Simulation summary

compound & space group & theory & result \\
\hline
Ca4Sn3Ge & #25 & r²SCAN & average volume per atom 29 Å^3/atom \\
F-43m BN(110) on I41/amd HfSiO4(110) & - & r2SCAN+rVV10 & work of separation (WoS) 1.21 J m-2; minimum distance across the interface d_min 1.52 Å; interfacial dipole 1.47 eV \\
RbI(100) grown on KF(100) & - & r2SCAN+rVV10 with HSE06 band edges & valence band lineup (RbI measured from KF) 2.20 eV; conduction band lineup (RbI measured from KF) -1.59 eV \\
Cu2GaAlS4 & #121 & GGA-PBEsol & net spin moment 0.0 μ_B/atom \\